Computed values

Calculations on Ga4AlAs3Sb2 in R3m with PET-OMat-S (machine-learned potential) yield a volume per atom of 26.3 Å3/atom.
Calculations on the (010) face of PbSnS3 in Pnma (3.9 Å thin film) with HISS yield a VBM depth below vacuum of 6.98 eV.
Calculations on the (11-20) surface of CoPtNiAl in R3m (4.0 Å film) with MACE-MPA-0 (machine-learned potential) yield a surface formation energy of 1.74 J m-2.
Calculations on Re incorporated on the Sn sublattice in α-stannous sulfide in Pnma (1 in 16) with AM05 yield a total magnetization of the cell of 1.001 Bohr magnetons and a largest atomic spin magnetic moment of 0.783 Bohr magnetons.
Calculations on La2PdGe2 in C2/m with DFT-r2SCAN yield a volume per atom of 24.8 Å3/atom.
With DFT-r2SCAN, we obtain for the (001) surface of Pd2Al in Pnma (3.9 Å film) a work function Φ of 4.50 eV.
With PET-OMAD-S (machine-learned potential), we obtain for CaAuBi2 in I4/mmm (remark: without LO-TO splitting) a highest phonon wavenumber at q = 0 (without LO–TO splitting) of 166 cm^-1.
Calculations on the Pb(Pd) defect (site 1 of 2) in Fe5PtPd2Ni2 in P4mm (Pb doping level: 25%) with r2SCAN+rVV10 yield a density of electronic states g(E) within roughly 0.4 eV on either side of the Fermi level of 0.658 states/eV per atom, a degree of spin polarisation around E_F of -55.47 %, a total magnetization of the cell of 34.46 Bohr magnetons and a largest atomic spin magnetic moment of 3.218 Bohr magnetons.
Calculations on the (10-10) face of Sc2TiZn6 in P6/mmm (6.4 Å thin film) with DFT-HSE06 yield a density of electronic states g(E) within roughly 0.2 eV on either side of the Fermi level of 0.339 states/eV per atom and a largest atomic spin magnetic moment of 1.505 Bohr magnetons.
With DFT-r2SCAN, we obtain for the Ca(Pt) defect in L12 PtCu3 (on 1 of 8 sublattice sites) a density of electronic states g(E) within roughly 0.4 eV on either side of the Fermi level of 0.339 states/eV per atom.
Calculations on the (110) face of La6CN2 in P-1 (6.2 Å thin film) with HISS (remark: doubtful: it includes the strain energy of another functional's geometry) yield a surface formation energy of 0.71 J m-2.
Calculations on a neutral Ti vacancy (site 3 of 3) in Ti3Ir4In in P4/mmm (32-atom cell, from the pure elements) with DFT-PBEsol yield a formation enthalpy of 3.43 eV.
With DFT-HSE06, we obtain for the V(Ir)^0 defect (11-fold site) in Zr2Ir3In2 in R-3m (28-atom simulation cell) a density of electronic states g(E) within roughly 0.4 eV on either side of the Fermi level of 0.244 states/eV per atom.
With DFT-HSE06, we obtain for Pt2Cu3Al2 in R3m a calculated energy gap of 0.00 eV.
Calculations on the V(Sr)^0 defect in SrMg6Sn2 in P4/mmm (36-atom simulation cell, with respect to the elemental phases) with BEEF-vdW (remark: doubtful: it includes the strain energy of another functional's geometry) yield a formation enthalpy of 2.48 eV.
With r2SCAN+D3(BJ), we obtain for the (010) face of SrYCuS3 in P2_1/m (5.8 Å thin film) a calculated minimum direct band gap of 1.409 eV.
Calculations on the Ga(C) defect in Sr2CN2ClBr in Cm (Ga doping level: 25%) with DFT-r2SCAN yield a calculated largest E_g near the Fermi energy of 3.364 eV and a calculated energy of the lowest unoccupied state relative to the highest occupied state of 0.634 eV.
Calculations on CdMn2Br6 in C2/m with TM yield a largest atomic spin magnetic moment of 4.456 Bohr magnetons.
With rVV10, we obtain for a sheet of InGaSe3 in Cmc2_1 (1-layer-thick film) an electron band mass of 0.19 mₑ.
Calculations on the (001) face of Sr2Ag in C2/m (22.5 Å thin film) with DFT-HSE06 (remark: doubtful: it includes the strain energy of another functional's geometry) yield a surface formation energy of 0.45 J m-2.
Calculations on Mg substituting for Ga in TlSe-type InGaTe2 in I4/mcm (1 in 8) with vdW-DF2 yield a calculated energy of the lowest unoccupied state relative to the highest occupied state of 0.000 eV.
With PET-OMat-S (machine-learned potential), we obtain for the (10-11) face of GeSb2Te4 in R-3m (3.7 Å thin film) a surface formation energy of 0.28 J m-2.
With r2SCAN+D4, we obtain for CdZn3S2Se2 in Cm a volume per atom of 22.3 Å3/atom.
Calculations on Sc5SiSe2S3 in C2/m with DFT-PBEsol yield a ΔH_f of -1.69 eV atom⁻¹.